Crystal, Symmetry, Case, Theory, Result
Ag4Cu2Ni3, Cm, -, r2SCAN-L, density of states within about 0.4 eV of the Fermi energy 0.843 states/eV per atom; spin polarisation in the vicinity of the Fermi level -22.44 %; largest single-site spin moment (m_max) 0.320 μ_B
orthorhombic Zr2Ir3Ni3, Pmmm, "Ni-site Cu (next to 6 Ir, 2 Ni and 4 Zr), 1/12 substitution", r²SCAN, density of states within about 0.4 eV of the Fermi energy 0.723 states/eV per atom
MgNbPt2, P4/mmm, "neutral Nb vacancy, 32-atom cell", vdW-DF3-opt2, density of states within about 0.4 eV of the Fermi energy 0.503 states/eV per atom
Ba2Cu3O4Br2, Fmmm, "Ga substituting for Cu (site 1 of 2), 1 in 9", PBEsol, density of states within about 0.4 eV of the Fermi energy 0.183 states/eV per atom; spin polarisation in the vicinity of the Fermi level 22.74 %; total spin moment ms of the cell 1.734 μ_B; largest single-site spin moment (m_max) 0.500 μ_B
BaZn2GeSi, I4mm, "neutral Ge vacancy, 25-atom cell", rev-vdW-DF2, density of states within about 0.4 eV of the Fermi energy 0.268 states/eV per atom
cubic Y2PdGa, Fm-3m, "Y-site Hf, 1/16 substitution", r²SCAN, density of states within about 0.4 eV of the Fermi energy 0.553 states/eV per atom
rhombohedral LiZrCuAu3, R3m, -, PBEsol, density of states within about 0.4 eV of the Fermi energy 0.592 states/eV per atom
orthorhombic Mo2Ru5Cu, Amm2, -, N12, density of states within about 0.4 eV of the Fermi energy 0.831 states/eV per atom